Calculated properties

When C$_{6}$H$_{7}$NSe$_{3}$ [P2$_{1}$/m] is calculated with r2SCAN+D3(BJ), the cell volume per atom is 12.9 Å3/atom.
We ran MACE-MPA-0 (machine-learned potential) on Fe$_{6}$PtPdNi$_{2}$ [P4mm] and found that its bulk modulus B is 161 GPa.